DFT results

| formula | symmetry | case | theory | remark | result |
|---|---|---|---|---|---|
| alpha-cristobalite SiO₂ (101) surface, single silanol coverage 4.9 /nm² | - | reaction O-Zr(NMe2)3* + H2O + H2O → O-Zr(NMe2)2(OH)* + HNMe2 + H2O (co-reactant's ligand exchange; following O-H* + Zr(NMe2)4 → O-Zr(NMe2)3* + HNMe2; the grafted Zr is bonded to one O and one OH of the surface), 1.63 nm² supercell | transition-state theory on rev-vdW-DF2//r²SCAN+rVV10 | r2SCAN+rVV10 missed its lab check on barriers; a barrierless path may exist; the products lie above the transition state | log10 of the rate constant of crossing the barrier in s⁻¹ (from the adsorbed state, 100 °C) 11.4; log10 of the rate constant of crossing the barrier in s⁻¹ (from the adsorbed state, 200 °C) 11.6; log10 of the rate constant of crossing the barrier in s⁻¹ (from the adsorbed state, 300 °C) 11.7; log10 of the rate constant of crossing the barrier in s⁻¹ (from the adsorbed state, 400 °C) 11.8 |
| Ru_Si in TaSi₂(101̄2) (Si termination, depth 0.4 Å) | - | - | rev-vdW-DF2 | this method missed its lab check on pure metals | substitution energy (Ru taken from solid Ru, Si returned to solid Si) 1.50 eV; segregation energy (from the like site 4.2 Å deep, negative if this site is favored) -0.16 eV |
| NbAs | I41md | free-standing 1.77 nm thick (001) film, 12 atomic layers, unlike faces with the top one Nb-terminated, with 8.3 F atoms/nm² adsorbed in an ordered layer on the top face | PBEsol on rescaled r²SCAN geometries | - | density of states at the Fermi level (per atom of the conductor) 0.368 states/(eV atom) |
| interstitial hydrogen in amorphous In₂O₃ | - | simulation cell of 180 atoms, sample ID 3, Fermi level at the conduction band bottom, energies vs. ½H₂ | HISS | a learned potential made the glass; the activation energy is too high, to judge by measurements; the highest saddle's energy is only estimated | lowest formation energy plus long-range migration barrier (charge +1) -0.01 eV |
| amorphous mixed oxide of indium, gallium and zinc in the atomic proportions 2:1:2 | - | O atom (bonded to 2 In and 1 Zn; 2.48 Å from the defect) at interstitial H (charge -1; as H on metal; nearest metals In at 1.8 Å, Zn at 1.8 Å, In at 3.0 Å, Zn at 3.1 Å and Zn at 3.2 Å) | HSE06 on r²SCAN geometries | such values missed their lab check; a learned potential made the glass; usually not the lowest form at this charge | quadrupole coupling C_Q of ¹⁷O 5.86 MHz |
| interstitial N inside the layer in free-standing monolayer ZrNCl (β) | - | - | dielectric-dependent range-separated hybrid r²SCAN | such values missed their lab check | transition level above valence band (+1/-1) 1.96 eV; transition level below conduction band (+1/-1) 1.92 eV; transition level relative to the vacuum level (+1/-1) -6.01 eV |
| the gas-phase silylation Cu(hfac)(vtms) + SiH4 → Cu(SiH3)(vtms) + Hhfac | - | Hhfac: hexafluoroacetylacetone (enol), hfac: hexafluoroacetylacetonate, vtms: vinyltrimethylsilane, SiC5H12 | ωB97M-V//ωB97X-D3(BJ) | not checked against measurements | reaction enthalpy at 298 K 142.8 kJ/mol; Gibbs energy of reaction at 100 °C and 1 bar 117.4 kJ/mol; Gibbs energy of reaction at 200 °C and 1 bar 110.4 kJ/mol; Gibbs energy of reaction at 300 °C and 1 bar 103.4 kJ/mol; Gibbs energy of reaction at 400 °C and 1 bar 96.4 kJ/mol |
| zincblende InAs | - | hydrogen-on-arsenic substitution (HAs), at the chemical-potential limit giving the lowest formation energy, Δμ(H) = -0.71 eV, Δμ(As) = -0.72 eV (elemental references) | r²SCAN+rVV10 with HSE06 band edges | not checked against measurements | formation energy with Fermi level at valence band top (charge 0) 2.67 eV; formation energy with Fermi level at valence band top (charge -1) 3.62 eV |
| bare WC(0001), ending in W | - | MoCl5 adsorbed on a full inhibitor layer of aniline (bound by aniline → C6H6N* + ½ H2; 3.4 per nm²), surface cell area 0.88 nm² | transition-state theory on r²SCAN+rVV10 | not checked against measurements; each molecule is taken to wait as the bound ion; the adsorbed precursor is ionized, so this holds only at about one per cell; with estimated vibrations | Arrhenius activation energy of molecular desorption (400 °C) 2.37 eV; log10 of the prefactor of molecular desorption in s⁻¹ (400 °C) 16.8; log10 of the rate constant of molecular desorption in s⁻¹ (250 °C) -6.0; log10 of the rate constant of molecular desorption in s⁻¹ (400 °C) -0.9; log10 of the rate constant of molecular desorption in s⁻¹ (550 °C) 2.3 |
| free-standing (1̄01) slab of monoclinic (P21/c) Hf₀.₅Zr₀.₅O₂ with 4 cation layers | - | alternating Hf/Zr atomic layers, clean surfaces | r²SCAN+rVV10 | not checked against measurements; the film left that phase as it relaxed, and what it became depends on the search | excess energy per surface area (mean of both faces, relative to the crystal) 1.630 J/m²; energy relative to the bulk monoclinic (P21/c) phase 891.1 meV per cation; magnitude of the difference between its faces' vacuum levels 0.00 eV |
| gas-phase reaction Ti(NHtBu)(OMe)3 → Ti(OMe)3 + NHtBu | - | - | PBE0-D3(BJ) | - | Ti-N distance to the leaving ligand in the reactant 1.889 Å; total Wiberg-Mayer bond order to the leaving ligand 1.02; relaxed force constant of the bond that breaks 319 N/m; Bader charge on the leaving ligand in the reactant -0.50 e; electronic dissociation energy to unrelaxed fragments 374 kJ/mol |
| the gas-phase reaction AsH2(NH2) → AsH + NH3 | - | - | PBE0-D3(BJ) | - | magnitude of the transition state's imaginary frequency 1594 cm-1; As-H distance in the transition state (breaking bond) 1.646 Å; As-N distance in the transition state (breaking bond) 2.056 Å; N-H distance in the transition state (forming bond) 1.357 Å |
| polar orthorhombic (Pca21) ZrO₂ with Mg on 3.12% of the cation sites and compensating vacancies on 1.56% of the O sites | - | (111) thin film under +1% biaxial strain, one quasirandom Zr₃₁MgO₆₃ supercell | r²SCAN+rVV10 | - | density 5.840 g/cm³; effective polar phonon frequency 293 cm-1 |
| the reaction SiHOCH3* → CH3O* + SiH* on Si-terminated NbSi2(10-12) | - | - | r²SCAN+rVV10//rev-vdW-DF2 | not checked against measurements; the surface itself rearranges | reaction energy (each species adsorbed separately) -0.55 eV |
| zincblende Ge₀.₅Si₀.₅ | - | oxygen interstitial defect (Oᵢ), ordered host, 1×10²⁰ defects per cm³ in charge state 0 | PBEsol (partly with r²SCAN force constants) + T-matrix and Boltzmann transport | the same calculation in r2SCAN missed its lab check; from a small supercell, whose images affect the defect strongly; the real, disordered material conducts heat much less well; rough, as an atom is too loosely held to be harmonic | lattice thermal conductivity at 200 K 91.0 W/(m K); lattice thermal conductivity at 400 K 49.6 W/(m K); lattice thermal conductivity at 600 K 34.6 W/(m K) |
| reaction Ir(MeCp)(chd)* + O* → Ir(MeCp)* + cyclo[CH(O)CHCH2CH2CHCH]* on Ir(211) | - | chd: 1,3-cyclohexadiene | harmonic transition-state theory on RPBE//rev-vdW-DF2 | a much lower path may exist; only an estimate, as no saddle converged | log10 of the forward rate constant in s⁻¹ (200 °C, per site at unit coverages) -17.3; log10 of the forward rate constant in s⁻¹ (300 °C, per site at unit coverages) -11.9; log10 of the forward rate constant in s⁻¹ (400 °C, per site at unit coverages) -8.2; log10 of the backward rate constant in s⁻¹ (300 °C, per site at unit coverages) -14.3 |
| the reaction Ru(dmbd)(CO)2* → Ru(dmbd)(CO)* + CO* on Ru(10-11) | - | dmbd: 2,3-dimethylbutadiene | harmonic transition-state theory on RPBE//rev-vdW-DF2 | - | log10 of the forward rate constant in s⁻¹ (200 °C) 12.9; log10 of the forward rate constant in s⁻¹ (300 °C) 13.0; log10 of the forward rate constant in s⁻¹ (400 °C) 13.1; log10 of the backward rate constant in s⁻¹ (300 °C, per site at unit coverages) 9.6 |
| m-phase HfO₂ (P21/c) containing aluminum at 6.25% and niobium at 6.25% of all cations | - | zero stress, one Hf₂₈Al₂Nb₂O₆₄ special quasirandom structure (SQS) | DFT (PBEsol) | - | mean static permittivity (at fixed strain) 19.3; lowest principal static permittivity (at fixed strain) 15.9; middle principal static permittivity (at fixed strain) 20.1; highest principal static permittivity (at fixed strain) 21.9 |
| clean TiN(100) | - | reaction [CH3O]* + Ru(EtCp)2 → EtCp* + [CH3O]Ru(EtCp)* (Ru(EtCp)2 = bis(ethylcyclopentadienyl)ruthenium) at a full inhibitor layer of trimethoxy(phenyl)silane (bound by SiPh(OMe)3 → SiC8H11O2* + CH3O*; 1.1 per nm²), less one molecule per cell,, 10 Pa gas pressure, 1.78 nm² cell | transition-state theory on optB88-vdW//r²SCAN+rVV10 | not checked against measurements; an unconfirmed saddle; its electronic state is in doubt; the product can fall back, so it assumes a further step that takes 1 s; the separated products may be too high; with estimated vibrations | log10 of the net rate per site in s⁻¹, ignoring competing reactions (150 °C) -18.0; log10 of the net rate per site in s⁻¹, ignoring competing reactions (250 °C) -16.4; log10 of the net rate per site in s⁻¹, ignoring competing reactions (350 °C) -16.0 |
| non-crystalline InGaZnO₄ | - | O atom (bonded to 2 In and 2 Zn; 2.78 Å from the defect) at an O vacancy holding one H (charge -1; as H on metal; the missing O was bonded to 1 In and 2 Ga; nearest metals Ga at 1.5 Å, Zn at 1.6 Å, Zn at 2.3 Å, Ga at 2.5 Å and Ga at 3.0 Å) | r2SCAN meta-GGA | not checked against measurements; a learned potential made the glass; metals trap two of the electrons, and in HSE06 such forms are almost never as stable as charge +1; without the cell's charged background, about 0.2 eV higher per unit of positive charge; with the core hole its sign may differ | initial-state O 1s binding-energy shift (relative to its element's mean in the defect-free film) -0.32 eV; initial-state O 1s binding-energy shift (relative to the same atom without the defect) -0.40 eV |
| elementary step SiH₃* + * → SiH₂* + H* on tetragonal WSi₂(112) with Si termination | - | - | optB88-vdW//rev-vdW-DF2 | the same calculation in rev-vdW-DF2 missed its lab check; no saddle, as the path falls straight to the products | energy of the proposed path's top above the adsorbed reactant 0.38 eV |
| hexagonal SrGeO₃ with 4H stacking | - | cell and ions fully relaxed at 0 GPa, P21 | r²SCAN+rVV10 | not checked against measurements; the 4H hexagonal cell's phonons weren't tested | mean bond length of Sr 2.734 Å; effective coordination number of Sr 11.3; mean bond length of Ge 1.897 Å; effective coordination number of Ge 6 |
| gas-phase reaction Mg(OEt)2 → MgH(OEt) + MeCHO | - | - | CCSD(T)//PBE0-D3(BJ) | not checked against measurements; the saddle lies below the separated products | activation enthalpy at 298 K (one step) 138.8 kJ/mol |
| BaSn | Cmcm | r2SCAN structure, axes c < a < b | r²SCAN + SOC | - | mean Fermi velocity 4.50 ×10⁵ m/s |